ωB97M-V//PBE0-D3(BJ) gives the gas-phase reaction InH2(NMe2) → InH3 + MeN=CH2 (remark: not checked against measurements) a ΔH(298 K) of reaction of 108.9 kJ/mol, a free energy change ΔG for the reaction at 298 K, 1 bar of 64 kJ/mol, a free energy change ΔG for the reaction at 500 K, 1 bar of 34 kJ/mol and a free energy change ΔG for the reaction at 700 K, 1 bar of 4 kJ/mol.
r2SCAN gives the (H_i + H_i) complex in ordered Hf0.5Zr0.5O2 (Pc, No. 7) (defect with net charge -2 in the polar orthorhombic polymorph, (001) planes occupied alternately by hafnium and zirconium) a Bader charge of one Zr atom 1.6 Å from the defect center of 2.51 e, a Bader charge of one Zr atom 1.9 Å from the defect center of 2.61 e, an average net Bader charge of 2 oxygen atoms at a distance of 2.0 Å from the defect centre of -1.31 e, a Bader charge of one O atom 2.4 Å from the defect center of -1.32 e, a Bader charge of one Hf atom 2.5 Å from the defect center of 2.59 e and a Bader charge of one O atom 2.7 Å from the defect center of -1.32 e.
HSE06 gives N_O in amorphous In-Ga-Zn-O (In:Ga:Zn = 1:4:1) (O position with first-shell Ga at 1.81, 1.93, 1.94 Å in the undefected host, E_F at the CB minimum, (1/2)N2 and (1/2)O2 as energy references) (remark: a learned potential made the glass; not checked against measurements, and a related check on crystals missed; one site in one model; includes a lasting rearrangement of the glass) a defect formation energy, q = -1 of 2.95 eV.
r2SCAN gives a Ga atom (neighbours O at 1.81, 1.87 and 1.93 Å; H at 1.56 Å; nearest metal Zn at 2.87 Å; 1.56 Å from the defect) at an O vacancy holding one H (charge +1; as H on metal; the missing O was bonded to 1 In, 1 Ga and 1 Zn; nearest metals Ga at 1.9 Å, Zn at 2.3 Å, In at 2.6 Å, Zn at 3.0 Å and In at 3.5 Å) in amorphous 4:2:3 indium-gallium-zinc oxide (remark: such values missed their lab check; a learned potential made the glass) a ⁷¹Ga QCC (C_Q) of 26.6 MHz and a quadrupole asymmetry parameter η of 0.88.
PBEsol ΔSCF on HSE06 geometries gives an O atom (bonded to 2 Si at 1.62 Å with an angle of 149°; 1.6 Å from the defect's centre; 1.8 Å into the amorphous SiO2 from the interface) at a Si dangling bond (backed by two O and one Si) (charge 0; spin moment 1 μB; 1.4 Å into the amorphous SiO2 from the interface) in a stack of Si(110)–SiO2 interface (remark: atoms' shifts narrowly missed their lab check; one small model of the interface; the mean of any spin-split line) an O 1s core-level shift relative to the same atom in the defect-free structure of -0.10 eV.
HSE06 predicts that the (Vac_N + Vac_Si) complex in sinoite (Si2N2O) (charge +1, spin 1, about C1 symmetry, nucleus: O with 2 Si at 1.61 to 1.65 Å, 6.53 Å from the atom with the most spin) has a ¹⁷O principal hyperfine coupling constant (smallest in magnitude) of -6.11 MHz, an intermediate-magnitude principal value of the ¹⁷O hyperfine tensor of -6.14 MHz, a largest-magnitude principal value of the ¹⁷O hyperfine tensor of -10.8 MHz and a core correction A_1c to the ¹⁷O Fermi-contact hyperfine coupling of 1.03 MHz.
PBEsol gives the step along [011] on the Al-terminated (100) surface of RuAl (Pm-3m, No. 221) (unreconstructed, one layer high, from the vicinal (6 -1 1) surface with terraces 12.6 Å wide, third lowest-energy edge termination in PBEsol at midway chemical potentials, whose least coordinated atom is Al with 7 neighbours, with 1 fewer Al atom per period than the crystal and its terraces would have, for the Al atom with 10 neighbours within 3.09 Å) an outward relaxation perpendicular to the vicinal surface relative to the bulk-terminated position of -0.08 Å and an average change from bulk in the lengths of bonds to neighboring atoms of -1.2 %.
transition-state theory on HSE06-D3(BJ)//r²SCAN+rVV10 predicts that pinacolborane adsorbed on methylated amorphous SiO2 (a model of SiOCH), with 2.8 Si-CH3 and 1.4 OH per nm² (1.45 nm² cell, gas at 10 Pa) (remark: not checked against measurements; one patch of a glass that a learned potential made; the slab may have a lower form) has a log10(θ) at adsorption-desorption equilibrium for the intact molecule, 250 °C, reactions ignored of -6.2.
ωB97X-D3(BJ) predicts that gaseous nPrSH⁺ (doublet, cation of: 1-propanethiol) has a shortest carbon–hydrogen bond length of 1.090 Å, a r_max(C–H) of 1.102 Å, a shortest C–C bond distance of 1.526 Å, a largest bonded C–C distance of 1.536 Å, a d(C-S) of 1.777 Å and a d(S-H) of 1.353 Å.
HSE06-D3(BJ)//r²SCAN+rVV10 gives the reaction In* + F* + C2H6(g) → In(C2H5)* + HF(g) at a top In atom (originally bonded to 6 F) on InF3(01-12) (1.17 nm² cell) (remark: not checked against measurements; a state may be metastable) a reaction energy of the ligand's uptake of 1.38 eV.
PBEsol gives Cu3Au-type ScIr3 (remark: not checked against measurements) a Sharvin conductance per unit area through the (001) plane of 1.24 ×10¹⁵ S/m², a Sharvin conductance per unit area through the (110) plane of 1.24 ×10¹⁵ S/m², a Sharvin conductance per unit area through the (111) plane of 1.24 ×10¹⁵ S/m² and an average Sharvin conductance per unit area over all plane orientations of 1.25 ×10¹⁵ S/m².
harmonic transition-state theory on RPBE//rev-vdW-DF2 gives the Al(CH3)Br2* fragmentation step giving AlBr2* + CH3* on an W(110) slab (remark: a bond is so stretched that an adsorbate may be little more than its pieces; only an estimate, as no saddle converged; a reactant or product has no intact minimum) a common logarithm of the rate constant of the back reaction in s⁻¹ per site, at 300 °C and unit coverages of -4.2.
ωB97X-D3(BJ) predicts that gaseous BH2(CF3)⁺ (doublet, cation of: (trifluoromethyl)borane) has a Hirshfeld charge of the boron atom of 0.44 e, a Hirshfeld charge on each H atom of 0.05 e, a sum of Hirshfeld atomic charges over the CF3 group of 0.46 e, a Hirshfeld ρ_s(B) of 0.29, a Hirshfeld atomic spin population of each H of 0.04 and a trifluoromethyl ligand spin population (Hirshfeld analysis) of 0.64.
PBE0-D3(BJ)//ωB97X-D3(BJ) predicts that the gas-phase dissociative electron attachment e⁻ + WF5(OtBu) → WF5 + OtBu⁻ (remark: not checked against measurements) has a thermochemical reaction threshold ΔE(0 K) of 2.36 eV.
r²SCAN+rVV10 gives ClF3 adsorbed on a bare TiSi2 (C54) (001) slab (coverage 0.64 per nm², reacted: split into Cl (on Ti) and 3 × F (on Ti), 3 Cl-F bonds opened) (remark: not checked against measurements; the thin slab distorts; the surface is metastable, as it has a lower form) an energy of reactive adsorption from the gas phase, negative for exothermic adsorption of -15.04 eV.
r²SCAN+rVV10 predicts that a top Mg atom (originally bonded to 5 Cl) carrying 1 Br (the surface has 1 Cl fewer) on MgCl2(10-14) (periodic surface cell, 1.56 nm² in area) has a Bader net atomic charge (NAC) of Mg of 1.73 e, a Mg atom outward displacement of 0.02 Å, a shortest bond distance from the Mg atom to the surface of 2.39 Å and a number of remaining Mg–surface bonds of 4.
rev-vdW-DF2 gives TiBr2* → TiBr* + Br* on Si-terminated TiSi(210) (b < c < a) (remark: this method puts whole depositions too far uphill) a reaction energy at infinite separation of the adsorbed species of 1.06 eV.
PBEsol (partly with r²SCAN force constants) + 3- and 4-phonon and isotope scattering predicts that β-Si3N4 (remark: not checked against measurements; this method makes the pure crystal's conductivity far too high) has an average phonon scattering rate at 2 THz and 300 K of 8.0 ns⁻¹, an average phonon scattering rate at 3 THz and 300 K of 17 ns⁻¹, an average phonon scattering rate at 4 THz and 300 K of 21 ns⁻¹, an average phonon scattering rate at 6 THz and 300 K of 46 ns⁻¹, an average phonon scattering rate at 8 THz and 300 K of 65 ns⁻¹ and an average phonon scattering rate at 12 THz and 300 K of 110 ns⁻¹.
harmonic transition-state theory on rev-vdW-DF2 gives the elementary step CNH* + * → NH* + C* on Ni(111) (remark: this method missed its lab check on barriers) a log10(k_f/s⁻¹) at 200 °C of -4.9, a log10(k_f/s⁻¹) at 300 °C of -2.0, a log10(k_f/s⁻¹) at 400 °C of -0.1 and a common logarithm of the rate constant of the back reaction in s⁻¹ per site, at 300 °C and unit coverages of 1.0.
rev-vdW-DF2 gives the reaction Ru(C6H6)* + O* → Ru(cyclo[CCHCHCHCHCH])* + OH* on Ru(0001) (remark: this method puts whole depositions too far uphill) a reaction energy at infinite separation of the adsorbed species of 0.51 eV.
r²SCAN-D4/SMD//B3LYP-D4 predicts that the reaction SiF(GeH3)3 + H2O2 → SiF(GeH3)2(OGeH3) + H2O in aqueous solution (1 M undissociated species in pure water, implicit solvent only) (remark: checked against only a few measurements) has a ΔG of reaction (25 °C) of -438.0 kJ/mol.
TASK predicts that an O vacancy with added H near the interface of amorphous Al2O3 on amorphous InGaZnO4 (1.6 Å into the amorphous InGaZnO4 from interface 2) (remark: one site in one model; the glass itself may hold the carrier; the passivant doesn't stay bonded at the defect; includes a wider rearrangement of the stack; an unsure charge correction; its depth differs with its charge; the same calculation in HSE06 missed its lab check) has a +3/+1 trap level above the valence band edge of amorphous InGaZnO4 of 1.93 eV.
LAK on r²SCAN geometries gives an O atom (bonded to 1 In, 1 Ga and 1 Zn; to 1 In and 2 Ga without the defect; 3.33 Å from the defect) at interstitial H (charge -1; as a hydroxyl; nearest metals Zn at 2.5 Å, In at 2.7 Å, Zn at 2.7 Å, In at 3.0 Å and Ga at 3.1 Å) in amorphous In-Ga-Zn oxide (In:Ga:Zn = 2:2:1) (remark: such values missed their lab check; a learned potential made the glass; metals trap two of the electrons, and in HSE06 such forms are almost never as stable as charge +1) a ¹⁷O quadrupole coupling C_Q (eQV_zz/h) of -2.92 MHz.
rev-vdW-DF2 predicts that the reaction TaCp(CO)3* → TaCp(CO)2* + CO* on Al-terminated Al3Ta(110) (remark: this method puts whole depositions too far uphill) has a reaction energy at infinite separation of the adsorbed species of -0.15 eV.
r²SCAN+rVV10 gives Mo(CO)6 adsorbed on a full inhibitor layer of trimethylamine (bound by NMe3 → C3H8N* + ½ H2; 3.3 per nm²), less one molecule per cell, on clean (110) surface of molybdenum (1.54 nm² of surface per supercell) a minimum interatomic distance between O of the adsorbed molecule and Mo of the substrate surface of 2.22 Å, a height of the precursor Mo atom above the topmost heavy atom of the undisturbed layer of 2.1 Å and a net Bader charge on the adsorbed molecule of -0.37 e.
r²SCAN+rVV10 gives the reaction O-H* + MgCp2 → O-Mg(C5H5)* + CpH (first ligand exchange) on hydroxylated MgO(111) with 13.1 bridging OH groups nm⁻² (slab model with a 0.91 nm² lateral cell) (remark: crowded by its periodic images) a Bader net atomic charge on the reacting H atom, transition state of 0.37 e and a Bader net atomic charge on the reacting Mg atom, transition state of 1.73 e.
r2SCAN predicts that a free-standing 0.44 nm thick (101) film of Al3Ti (I4/mmm) (D022 structure, 5 atomic layers, both faces Al-terminated and cut 0.87 Å above the next Al layer, 300 K, current along [1-1-1]) (remark: not checked against measurements; magnetic here, unlike the bulk, perhaps spuriously; functionals differ widely on its moments) has a ballistic conductance per unit width for a Fermi level shift of -0.2 eV of 2.64 G₀/nm, a ballistic conductance per unit width for a Fermi level shift of -0.1 eV of 2.72 G₀/nm, a ballistic conductance per unit width for a Fermi level shift of +0.1 eV of 2.71 G₀/nm and a ballistic conductance per unit width for a Fermi level shift of +0.2 eV of 3.67 G₀/nm.
r2SCAN gives a Zn atom (bonded to 5 O; to 4 O without the defect; 3.46 Å from the defect) at interstitial H (charge -1; as H on metal; nearest metals Zn at 1.7 Å, In at 1.9 Å, Zn at 2.7 Å, In at 2.9 Å and Ga at 3.3 Å) in InGaZnO4 (amorphous) (remark: such values missed their lab check; a learned potential made the glass; usually not the lowest form at this charge; includes a lasting rearrangement of the glass; the sign means little, as η is near 1) a ⁶⁷Zn quadrupolar coupling constant C_Q of 12.4 MHz and a quadrupole asymmetry parameter η of 0.99.
rev-vdW-DF2//r²SCAN+rVV10 gives the reaction Te (adatom) + Ge (top layer) → Te (top layer) + Ge (adatom) (an adatom's exchange into the top layer) on clean Ge-terminated Si(001)-(2×1) (slab model with a 2.36 nm² lateral cell) (remark: not checked against measurements) an energy change of the reaction of -0.47 eV.
CCSD(T) with measured sublimation enthalpies and rev-vdW-DF2's formation energy of the solid predicts that the reaction Ni(CH2CHCH2)Cp(g) + 1/3 Si3H8(g) → NiSi(s) + 8/5 CpH(g) + 23/15 H2(g) has an enthalpy change of the reaction at 298 K of -1.22 eV.
vdW-DF2 predicts that BH3 adsorbed on bare CoSi2(111), ending in a Si-Co-Si trilayer (coverage 0.91 per nm², intact) has a shortest bond from adsorbate H to surface Co of 1.66 Å.
transition-state theory on r²SCAN+rVV10 gives one CO molecule in organosilica glass (SiCOH) with Si:CH3 = 3:2 (model composition Si27C18O45H54) (at the bottleneck of one simulation cell, centered 1.38 Å from the nearest atom of the unperturbed glass, shortest guest–host contact O···H 2.39 Å) (remark: not checked against measurements; the glass is a bond-switching model; one of the path's saddles is unconfirmed, so the barrier may be too low; uncertain by an order of magnitude or more; a real film may be far more permeable) a log10 permeability coefficient (mol m⁻¹ s⁻¹ Pa⁻¹) for that cell at 25 °C, dilute gas of -18.7, a log10 permeability coefficient (mol m⁻¹ s⁻¹ Pa⁻¹) for that cell at 200 °C, dilute gas of -17.1 and a log10 permeability coefficient (mol m⁻¹ s⁻¹ Pa⁻¹) for that cell at 400 °C, dilute gas of -16.2.